First-principles data

Calculations on MnTe [F-43m, no. 216] with r2SCAN+rVV10 yield a NN Mn–Te separation of 2.72 angstrom.